[PBEsol] NbMo(010) slab (Cmmm, No. 65), 11.5 Å thick film (remark: doubtful): density of states within about 0.2 eV of the Fermi level = 0.862 states/eV per atom
[PBE+D3(BJ)] BiTeI (P3m1, No. 156), freestanding sheet, 1L (remark: doubtful): electron affinity = 3.92 eV
[r2SCAN] Sb2Se3, freestanding sheet: ionization potential = 5.43 eV
[PET-MAD-S 1.6 (machine-learned potential)] LaY3Al8 (P-4m2, No. 115), neutral lanthanum-on-yttrium antisite (La_{Y}) (next to 12 Al and 4 Y), pure-element reservoirs, 24-atom supercell: formation energy = 0.18 eV
[PBE] Zr2Ti2Te5Se3, freestanding sheet: theoretical band gap = 0.00 eV
[LDA] SnCSi6 (R3m, No. 160), antimony-on-carbon substitution (Sb_{C}), 1/4 substitution (remark: doubtful: it includes the strain energy of another functional's geometry): substitution energy = -1.81 eV
[LDA] L11 NiCu(11-20) slab, 7.4 Å thick film: density of states within about 0.2 eV of the Fermi level = 1.192 states/eV per atom
[LAK] γ-Si3N4 (Fd-3m, No. 227), neutral nitrogen vacancy (V_{N}), nitrogen-rich, 28 atoms/cell (remark: doubtful: it includes the strain energy of another functional's geometry): formation energy = 5.68 eV
[PBE] Ta2NbTe6(010) slab (Cm, No. 8), 3.6 Å thick film: mean distance to the nearest neighbour = 2.686 Å, distance between the film's outermost nuclei = 3.010 Å, shortest distance between two atoms = 2.683 Å
[PBEsol] WSiC2 (P6_3mc, No. 186), bismuth-on-silicon substitution (Bi_{Si}), 1/8 substitution: density of states within about 0.4 eV of the Fermi level = 0.384 states/eV per atom
[PBE+D3(BJ)] BiSbSeS2 (R3m): formation energy = -0.40 eV per atom
[LAK] BaSrTi2Te6 (P-6m2, No. 187): density of states within about 0.4 eV of the Fermi level = 0.380 states/eV per atom
[MACE-MPA-0 (machine-learned potential)] AgCoAl(110) slab (I4mm, No. 107), 6.1 Å thick film: surface energy = 1.43 J/m²
[PBEsol] Rh (Fm-3m), neutral He interstitial, 27-atom cell, from the pure elements: formation energy = 5.19 eV
[r2SCAN] TiPdSi2(010) slab (P2_1/m, No. 11), 5.3 Å thick film: density of states within about 0.2 eV of the Fermi level = 0.575 states/eV per atom
[PBE] TiTaN(100) slab (Cmmm, No. 65), 3.5 Å thick film: surface energy = 2.22 J/m²
[PBE+D3(BJ)] B4N2AsP (P1, No. 1) (remark: doubtful: it relaxed to a cell whose proportions differ from the given one's by over 8%): volume = 10.1 Å³ per atom
[PET-OMAD-S (machine-learned potential)] Pb4TeSe3 (Pm-3m, No. 221), neutral tellurium vacancy (V_{Te}), pure-element reservoirs, 32-atom supercell: formation energy = 1.53 eV
[LDA] NbSiC2 (Pm): density of states within about 0.4 eV of the Fermi level = 0.325 states/eV per atom
[r2SCAN] fcc Yb (Fm-3m), (001) surface, 21.5 Å film: work function = 2.60 eV [measured: Yb (Fm-3m): work function 2.6 eV (approximate value)]
[PET-OMat-S (machine-learned potential)] Be3Ni(100) slab (I4/mmm, No. 139), 9.4 Å thick film: surface energy = 2.33 J/m²
[PBEsol] CaNi2O4 (C2/c, No. 15): theoretical widest gap near the Fermi level = 0.569 eV, theoretical gap between filled and empty levels = 0.000 eV
[PBE+D3] GaS (R3m, No. 160), freestanding sheet, thickness of 2 layers: electron affinity = 3.66 eV
[GLLB-SC] α-HfNBr: theoretical band gap = 3.76 eV